Computed values

When the strontium zinc antimonide SrZnSb₂ [P4/nmm, tetragonal] is calculated with DFT-r2SCAN, the lattice constant a is 4.399 Å and the c-axis lattice parameter is 11.58 Å.
We ran DFT-HSE06 on MgHgSe2 [Cm] and found that its lattice constant a is 14.24 Å, its b is 4.307 Å, its c-axis lattice parameter is 7.378 Å, its density ρ is 5.711 g/cc, its average nearest-neighbour interatomic distance is 2.599 Å and its conventional unit cell angle β is 100.3 deg.
When Y₆AsSe₅ [C2/m, monoclinic] is calculated with DFT-r2SCAN, the minimum atomic pair distance r_min is 2.808 Å.
When Zn₅S₄Se [I-4, tetragonal] is calculated with DFT-PBEsol, the volume is 19.8 A^3/atom.